Simulation summary

Sc3BiAs (scandium bismuth arsenide) (Pnma, No. 62) | PBEsol, quasi-harmonic to first order | mean linear thermal expansion at 300 K by PBEsol 11.2 10⁻⁶/K | mean linear thermal expansion from 300 to 1000 K by PBEsol 11.8 10⁻⁶/K | mean Grüneisen parameter at 300 K by PBEsol 1.46 | thermal pressure coefficient at 300 K by PBEsol 2.63 MPa/K
Ta2Nb2Si2C3 (P63/mmc, No. 194) | DFT-r2SCAN | formation energy -0.5 eV/atom